formula & symmetry & functional & shortest La–Rh distance [Å] & shortest Rh–Pt distance [Å] \\
\hline
La2RhPt & Amm2 & r2SCAN & 2.92 & 3.00 \\